DFT results

formula; system; functional; remark; result
clean α-Al2O3(1-102) surface; ordered monolayer of the carboxylic acid C7H6O2 (R-COOH → RCOO* + H*, R = phenyl, H* on a surface anion), surface density 2.74 molecules per nm², 2 in each cell; rev-vdW-DF2; "this kind of calculation missed its lab check; such changes were mostly too negative"; WF shift vs. uncoated substrate (flat-band vacuum-level step) -1.10 eV
bare monoclinic WO3(001); ordered monolayer of the carboxylic acid C7H5F9O2 (R-COOH → RCOO* + H*, R = 1H,1H,2H,2H-perfluorohexyl, H* on a surface anion), 1.84 molecules per nm², 1 per cell; optB88-vdW on rev-vdW-DF2 geometries; "this kind of calculation missed its lab check; such changes were mostly too negative; protons moved, so the layer isn't quite the equation's product"; WF shift vs. uncoated substrate (flat-band vacuum-level step) -1.07 eV
H-covered diamond(111) with one H per top C site; ordered monolayer of the alkyne C12H5F17 (C-H* + R-C≡CH → C-CH=CHR*, R = 1H,1H,2H,2H-perfluorodecyl), surface density 3.65 molecules per nm², 2 in each cell; r²SCAN+rVV10 on rev-vdW-DF2 geometries; "this kind of calculation missed its lab check; such changes were mostly too negative"; WF shift vs. uncoated substrate (flat-band vacuum-level step) 1.41 eV
clean NiAl(110) surface; ordered monolayer of the carboxylic acid C12H24O2 (R-COOH → RCOO* + ½ H2, R = undecyl), surface density 4.33 molecules per nm², 1 in each cell; rev-vdW-DF2; "this kind of calculation missed its lab check; such changes were mostly too negative"; coating-induced work function change -1.74 eV
pristine (111) facet of Rh; ordered monolayer of the thiol C7H8S (R-SH → RS* + ½ H2, R = benzyl), surface density 3.22 molecules per nm², 1 in each cell; r²SCAN+rVV10 on rev-vdW-DF2 geometries; "this kind of calculation missed its lab check; such changes were mostly too negative"; coating-induced work function change -1.34 eV
clean RuO2(110) surface; ordered monolayer of the amine C12H27N (R-NH2 → RNH2*, R = dodecyl), surface density 3.4 molecules per nm², 2 in each cell; r²SCAN+rVV10 on rev-vdW-DF2 geometries; "this kind of calculation missed its lab check; r2SCAN+rVV10's magnetism here may be an artefact; such changes were mostly too negative; without spin, though the layer may be magnetic"; coating-induced work function change -1.85 eV
pristine (111) facet of Au; ordered monolayer of the carboxylic acid C12H25NO2 (R-COOH → RCOO* + ½ H2, R = 11-aminoundecyl), surface density 4.58 molecules per nm², 1 in each cell; r²SCAN+rVV10 on rev-vdW-DF2 geometries; "this kind of calculation missed its lab check; such changes were mostly too negative; without the herringbone reconstruction"; coating-induced work function change -0.73 eV
bare Ni(111); ordered monolayer of the carboxylic acid C12H25NO2 (R-COOH → RCOO* + ½ H2, R = 11-aminoundecyl), 3.85 molecules per nm², 1 per cell; rev-vdW-DF2; "this kind of calculation missed its lab check; such changes were mostly too negative"; coating-induced work function change -1.96 eV
bare β-Ga2O3(010); ordered monolayer of the phosphonic acid C8H19O3P (R-PO(OH)2 → RPO3H* + H*, R = octyl, H* on a surface anion), 2.91 molecules per nm², 2 per cell; rev-vdW-DF2; "this kind of calculation missed its lab check; such changes were mostly too negative; protons moved, so the layer isn't quite the equation's product; includes a rearrangement of the surface"; WF shift vs. uncoated substrate (flat-band vacuum-level step) -1.08 eV
clean GaN(10-10) surface; ordered monolayer of the alcohol C18H38O (R-OH → RO* + H*, R = octadecyl, H* on a surface anion), surface density 2.43 molecules per nm², 2 in each cell; r²SCAN+rVV10 on rev-vdW-DF2 geometries; "this kind of calculation missed its lab check; such changes were mostly too negative"; WF shift vs. uncoated substrate (flat-band vacuum-level step) -0.21 eV
clean AlN(10-10) surface; ordered monolayer of the phosphonic acid C11H26NO3P (R-PO(OH)2 → RPO3H* + H*, R = 11-aminoundecyl, H* on a surface anion), surface density 4.32 molecules per nm², 2 in each cell; optB88-vdW on rev-vdW-DF2 geometries; "this kind of calculation missed its lab check; such changes were mostly too negative; protons moved, so the layer isn't quite the equation's product; the molecules pull a cation off the surface, and may etch it"; WF shift vs. uncoated substrate (flat-band vacuum-level step) -1.65 eV
OH-saturated 4H-SiC(0001), each outermost Si carrying one OH; ordered monolayer of the silanetriol C7H10O3Si (O-H* + R-Si(OH)3 → O-Si(OH)2R* + H2O, R = benzyl), surface density 3.49 molecules per nm², 2 in each cell; BEEF-vdW on rev-vdW-DF2 geometries; "this kind of calculation missed its lab check; on the hexagonally stacked one of this polytype's two terraces; such changes were mostly too negative; the silanes aren't cross-linked; the uncoated slab has two close forms, which differ in work function"; WF shift vs. uncoated substrate (flat-band vacuum-level step) 0.65 eV
bare Mo(110); ordered monolayer of the thiol C7H8S (R-SH → RS* + ½ H2, R = benzyl), 4.77 molecules per nm², 2 per cell; r²SCAN+rVV10 on rev-vdW-DF2 geometries; "this kind of calculation missed its lab check; such changes were mostly too negative"; coating-induced work function change -1.71 eV
clean wz-ZnO(10-10) surface; ordered monolayer of the amine C4H11N (R-NH2 → RNH2*, R = butyl), surface density 4.47 molecules per nm², 3 in each cell; r²SCAN+rVV10 on rev-vdW-DF2 geometries; "this kind of calculation missed its lab check; such changes were mostly too negative"; WF shift vs. uncoated substrate (flat-band vacuum-level step) -2.59 eV
bare Pt(111); ordered monolayer of the alkyne C6H10 (R-C≡CH → RCC* + ½ H2, R = butyl), 4.28 molecules per nm², 2 per cell; r²SCAN+rVV10 on rev-vdW-DF2 geometries; "this kind of calculation missed its lab check; such changes were mostly too negative; includes a rearrangement of the surface"; coating-induced work function change -2.22 eV
bare tetragonal W2N(001), of the β-Mo2N type; ordered monolayer of the thiol C10H5F17S (R-SH → RS* + ½ H2, R = 1H,1H,2H,2H-perfluorodecyl), 2.73 molecules per nm², 1 per cell; r²SCAN+rVV10 on rev-vdW-DF2 geometries; "this kind of calculation missed its lab check; such changes were mostly too negative"; coating-induced work function change 0.73 eV